- SnSiO4 (space group Cmmm), +1% uniaxial strain along [001]: PBE mean atomic volume 10.3 Å³/atom